DFT-r2SCAN predicts that an O atom (bonded to 1 In and 2 Ga; 2.52 Å from the defect) at an O vacancy holding one H (charge -1; as H on metal; the missing O was bonded to 3 In and 1 Ga; nearest metals Ga at 2.0 Å, Ga at 2.2 Å, In at 2.3 Å, In at 2.3 Å and In at 2.9 Å) in am-InGaZnO4 (remark: such values missed their lab check; a learned potential made the glass; metals trap two of the electrons, and in HSE06 such forms are almost never as stable as charge +1; includes a lasting rearrangement of the glass) has a nuclear quadrupole coupling constant C_Q of ¹⁷O of 6.61 MHz and an electric field gradient asymmetry parameter of 0.22.